Computed values

trigonal ScCrIrO6 in P-31c, transition: Curie by r2SCAN disordered spins, mean field → Curie temperature TC in the mean-field approximation from the spin-disordered state 891 K
full-Heusler Co2FeGa, transition: Curie by PBE disordered spins, mean field → Curie temperature TC in the mean-field approximation from the spin-disordered state 1225 K